DFT results

r2SCAN meta-GGA predicts that the (01-2) surface of Mg16Sn8Ge8SbP31 (P1) (remark: may be polar) has a surface formation energy of 0.89 J m⁻².
r2SCAN meta-GGA gives Mg$_5$Ag$_3$ (211) (I4/mcm, #140) a surface formation energy of 0.94 J m⁻².
r2SCAN meta-GGA gives the (10-11) surface of Ba24MnZr5O36 (P-3) a surface formation energy of 0.77 J m⁻².
r²SCAN+rVV10 predicts that CaHo$_2$Te$_2$Se$_2$ (001) (P2/m, #10) has a surface formation energy of 0.60 J m⁻².
r2SCAN meta-GGA gives the (001) surface of Ni3Sb (Pmmn) (no spin) a surface formation energy of 1.14 J m⁻².
r2SCAN meta-GGA predicts that the (103) surface of Mg8Ga15AlSi8As32 (I-4) has a surface formation energy of 0.81 J m⁻².
r2SCAN meta-GGA predicts that the (10$\bar{1}$2) face of LaAl$_2$ (lanthanum dialuminide) (P6/mmm, #191) has a surface formation energy of 1.17 J m⁻².
r²SCAN+U predicts that the (311) surface of CaMo2O4 (Fd-3m) (remark: may be polar) has a surface formation energy of 1.52 J m⁻².